formula; case; theory; remark; common logarithm of the fraction of sites occupied by the intact molecule at equilibrium at 250 °C, disregarding reactions
a-HfO2 with a surface OH coverage of 6.7 per nm²; "tris(cyclopentadienyl)lanthanum adsorbed on a full inhibitor layer of butanethiol (bound by BuSH + OH* → C4H9S* + H2O; 3.3 per nm²), less one molecule per cell,, 1.19 nm² supercell, gas pressure 10 Pa"; transition-state theory on rev-vdW-DF2//r2SCAN+rVV10; "not checked against measurements; one patch of a glass that a learned potential made; with estimated vibrations"; -2.7